{"compound": "BaSn5Te6", "space_group": "C2/m", "system": "(010) surface, 20.4 Å film", "method": "sX-LDA", "electron affinity χ [eV]": 4.6}
{"compound": "Y2ScAg3S6", "space_group": "P31m", "method": "HSE06", "calculated density [g/cm3]": 4.512, "average nearest-neighbor distance [Å]": 2.560, "a [Å]": 6.846, "c-axis lattice parameter [Å]": 6.699, "mean bond length at the Y site for 6-fold coordination [Å]": 2.736, "mean bond length at the Sc site for 6-fold coordination [Å]": 2.618}
{"compound": "Mg2Pt4Pd2B(101)", "space_group": "#139", "system": "9.3 Å film", "method": "r2SCAN", "remark": "doubtful", "DOS near E_F (about ±0.2 eV) [states/eV per atom]": 0.513}
{"compound": "Mg8In", "space_group": "#139", "system": "point defect N_i[0], 27-atom cell", "method": "r2SCAN+D3(BJ)", "DOS near E_F (about ±0.4 eV) [states/eV per atom]": 0.369}